WVAs$_2$Cl$_2$ in P-6m2 by PBE+D3(BJ) -> atomic volume 17.4 A^3/atom